Within r2SCAN+rVV10, a surface Si atom (bonded to 4 Ni, and to O of the adsorbate; 0.1 Å above the adsorbate-free surface's top heavy atom) beside reacted NO (split into N (on Ni and Si) and O (on Si)) on clean (010) face of orthorhombic NiSi (Pnma, shortest axis b) (areal coverage of 0.89 per square nanometer) (remark: the thin slab distorts; the surface is metastable, as it has a lower form; other products may be lower) is found to have a shortest bond length Si-Ni of 2.27 Å, a longest bond length Si-Ni of 2.34 Å and a bond length Si-O (to the adsorbate) of 1.70 Å.